First-principles data

alpha-Al2O3 (R-3c), Fe on Al's site, charge -1, spin 2, about C1 symmetry, nucleus: Al with 6 O at 1.82 to 1.99 Å, 3.16 Å from the atom with the most spin; r2SCAN on HSE06 geometries; ²⁷Al quadrupolar coupling constant: -3.17 MHz; Voronoi spin population of the atom: 0.003 electrons
wurtzite AlN, vacant nitrogen site complexed with substitutional oxygen on the nitrogen site (Va_N–O_N), charge -1, spin 1/2, about Cs symmetry, nucleus: Al with 2 N at 2.01 to 2.02 Å and 1 Al at 2.61 Å, with the most spin; HSE06; ²⁷Al quadrupolar coupling constant: -5.87 MHz; quadrupole asymmetry parameter: 0.71; Voronoi spin population of the atom: 0.225 electrons; local s-channel spin population (PAW-sphere projection): 0.001 electrons; p-projected spin magnetization within the atom's PAW sphere: 0.043 electrons; d contribution to the site's PAW-sphere spin magnetisation: 0.025 electrons